DD-PBE0 on HSE06 geometries gives Ti incorporated on the Si sublattice complexed with C on the Si site in 4H-silicon carbide (4H polytype, charge -1, spin 1/2, on the quasi-cubic site of Si and the quasi-cubic site of Si, about C1 symmetry, nucleus: Si with 4 C at 1.84 to 1.91 Å, 3.01 Å from the atom with the most spin) (remark: rough, as it's sensitive to the k-mesh; the isotropic part lacks core polarization) an A$_{iso}$(²⁹Si) of -14.3 MHz and a ²⁹Si dipolar hyperfine coupling T (A∥ = a$_{iso}$ + 2T) of 0.20 MHz. DD-PBE0 on HSE06 geometries predicts that B on Si's site next to Si on N's site in beta-Si3N4 in P63/m (charge +1, spin 1/2, on the N site with 3 Si at a mean 1.73 Å, about C1 symmetry, nucleus: Si with 3 N at 1.71 to 1.72 Å and 1 Si at 2.21 Å, 2.21 Å from the atom with the most spin) (remark: the isotropic part lacks core polarization) has an A$_{iso}$(²⁹Si) of -25.4 MHz and a ²⁹Si dipolar hyperfine coupling T (A∥ = a$_{iso}$ + 2T) of -4.40 MHz. r2SCAN on HSE06 geometries predicts that a H interstitial defect complexed with a substitutional Se dopant in silicon-I (charge 0, spin 1/2, about C3v symmetry, nucleus: Si with 4 Si at 2.35 to 2.36 Å, 3.86 Å from the atom with the most spin, mean of 3 alike) (remark: the cell is far too small for this state; the isotropic part lacks core polarization) has an A$_{iso}$(²⁹Si) of -20.2 MHz and a ²⁹Si dipolar hyperfine coupling T (A∥ = a$_{iso}$ + 2T) of -0.72 MHz.